Computed values

hybrid DFT (HSE06) run on rhombohedral Zn₃In₂Se₆ [R3, rhombohedral], In-site Pb (site 2 of 2), 1/6 substitution finished: calculated maximum gap around the Fermi energy = 0.696 eV, calculated energy of the lowest unoccupied state relative to the highest occupied state = 0.317 eV, total spin magnetic moment of the cell = 1 Bohr magnetons, largest local magnetic moment (spin contribution) = 0.137 Bohr magnetons
hybrid DFT (HSE06) run on Ca2RhIr3Sn4 [P-4m2], neutral Sn vacancy (site 2 of 3), 30-atom cell finished: density of electronic states g(E) within roughly 0.4 eV on either side of the Fermi level = 0.371 states/eV per atom
DFT (r2SCAN) run on orthorhombic Pd₂CdIn₅ [Amm2, orthorhombic] finished: density of electronic states g(E) within roughly 0.4 eV on either side of the Fermi level = 0.335 states/eV per atom
vdW-DF run on chalcopyrite AgInS2 [I-42d], Ta substituting for In, 1 in 8 (remark: doubtful: it includes the strain energy of another functional's geometry) finished: ΔE_sub = 0.48 eV